With GGA-PBEsol, we obtain for the neutral Zn vacancy in Cd3Zn2S3Te2 [I-4m2] (30-site supercell, all Δμ = 0 relative to the elemental phases) a formation energy of 2.46 eV. With r2SCAN meta-GGA, we obtain for BaEu2Cu6Al3 [C2/m] a DOS near EF (about ±0.4 eV) of 1.194 states/eV per atom, an electron spin polarization in an energy window around EF of 60.95 %, a largest normal-mode wavenumber at the simulation cell's Brillouin-zone center of 328.7 cm⁻¹, a largest local magnetic moment (spin contribution) of 6.871 μB and a mixing enthalpy with respect to R-3m BaCu2Al and R-3m EuCu2Al of 17.15 meV/atom. With HSE06 hybrid DFT, we obtain for a (100) slab of SnGe2 [I-4m2] (H-capped slab of thickness 6.3 Å) a VBM depth below vacuum of 4.82 eV. With SG4, we obtain for a neutral Ru-on-Ti antisite in TiTaMoRu [F-43m] (32-atom cell, from the pure elements) (remark: doubtful: it includes the strain energy of another functional's geometry) a formation energy of 1.16 eV. Calculations on a neutral Hf vacancy in HfTiCo2Cu2Al2 [P-4m2] (32-atom cell, from the pure elements) with GGA-PBEsol yield a formation energy of 1.88 eV. Calculations on a (100) slab of YPt2Si [Pnma] (thickness t = 7.3 Å) with HSE06 hybrid DFT yield a work function Φ of 4.84 eV. Calculations on Br replacing Se in Hf5Se4 [I4/m] (substituted fraction x = 1/12) with HSE06 hybrid DFT yield a DOS near EF (about ±0.4 eV) of 0.318 states/eV per atom. With r2SCAN meta-GGA, we obtain for a (10-10) slab of Rb2NaAs [P6_3/mmc] (thickness t = 9.3 Å) an electron affinity χ of 2.05 eV. With r2SCAN meta-GGA, we obtain for the neutral N vacancy (next to 3 Mo and 3 Nb) in Nb3MoN4 [P-6m2] (32-site supercell, all Δμ = 0 relative to the elemental phases) a formation energy of 1.34 eV. Calculations on C substituting for N (site 2 of 7) in Al3B4N7 [R3m] (14.3% C) with revTPSS yield a computed occupied-unoccupied gap of 0.000 eV. With PET-OMAD-S (machine-learned potential), we obtain for Ta replacing Mo in V2MoSe6 [P-1] (substituted fraction x = 1/4) (remark: doubtful: it includes the strain energy of another functional's geometry) an energy of substitution of -0.36 eV. With GGA-PBEsol, we obtain for a (001) slab of Pt8In [I4/mmm] (thickness t = 7.9 Å) a work function Φ of 5.48 eV. With HSE06+D3, we obtain for a two-dimensional structure of MoSTe [Pmmn] (1L) a VBM depth below vacuum of 5.50 eV. With GGA-PBEsol, we obtain for the neutral Ta vacancy (site 1 of 2) in CrTiTaC3 [Cm] (24-atom supercell) a DOS near EF (about ±0.4 eV) of 0.430 states/eV per atom, a total magnetic moment per cell of 0.000 μB and a largest local magnetic moment (spin contribution) of 0.000 μB. Calculations on SnPbSi4Ge6 [C2] with r2SCAN meta-GGA yield a formation energy per atom of 0.09 eV atom⁻¹. Calculations on P substituting for O (site 2 of 3) in Mn4SnO8 [C2/m] (1 in 16) with PBEsol+DMFT (remark: not the ground state) yield a max. long-lived d moment (PM state) of 4.866 μB and a largest instantaneous d-electron local moment of 4.880 μB. With GGA-PBEsol, we obtain for a (100) slab of Nb3Si2 [P4/mbm] (thickness t = 10.1 Å) a DOS near EF (about ±0.2 eV) of 0.705 states/eV per atom. Calculations on Si replacing Ga (12-fold site) in LaCu4Ga6 [P-6m2] (substituted fraction x = 1/18) with HSE06 hybrid DFT yield a DOS near EF (about ±0.4 eV) of 0.276 states/eV per atom. Calculations on Cs replacing Rb in RbKAuSb [P2_1/m] (substituted fraction x = 1/8) with GGA-PBEsol yield an energy of substitution of -0.06 eV. With r2SCAN meta-GGA, we obtain for Ca3Ga2O6 [I4/mmm] a lattice parameter a of 3.766 Å and a lattice constant c of 18.96 Å. Calculations on a (100) slab of NbW2Mo4 [I4mm] (thickness t = 7.9 Å) with r²SCAN+SOC yield a work function Φ of 3.97 eV. With GGA-PBEsol, we obtain for Te substituting for S in HfZrCS [P-3m1] (1 in 8) a DOS near EF (about ±0.4 eV) of 0.212 states/eV per atom. With r²SCAN+SOC, we obtain for Ag5Sn [R32] a formation energy per atom of 0.01 eV atom⁻¹. With HSE06 hybrid DFT, we obtain for Au5Al [P-62m] (remark: doubtful: it includes the strain energy of another functional's geometry) a formation energy per atom of -0.15 eV atom⁻¹.